Calculated properties

At the GGA-PBEsol level, the vanadium molybdenum germanide VMoGe₄ (space group No. 12) shows an energy of formation of -0.24 eV per atom. According to r2SCAN+D3(BJ), intermetallic Pt₅Sn (space group No. 189) has an energy of formation of -0.21 eV per atom. According to r²SCAN, intermetallic SrLi₂Al₃ (space group No. 191) has an energy of formation of -0.22 eV per atom. According to LAK, the cesium sodium mercury arsenide Cs₂Na₂HgAs₂ (space group No. 166) has an energy of formation of -0.41 eV per atom. According to r²SCAN, Li₂CdGeSe₄ (space group No. 121) has an energy of formation of -0.76 eV per atom. At the PET-OMAD-S (machine-learned potential) level, the hafnium nitride Hf₃N₄ (space group No. 166) shows an energy of formation of -1.74 eV per atom. According to PET-MAD-S 1.6+D3(BJ) (machine-learned potential), the potassium copper chloride KCuCl₂ (space group No. 122) (remark: doubtful: it relaxed to a cell whose proportions differ from the given one's by over 8%) has an energy of formation of -1.41 eV per atom. According to optB86b-vdW, ZrAg3 (space group P63/mmc) has an energy of formation of 0.01 eV per atom.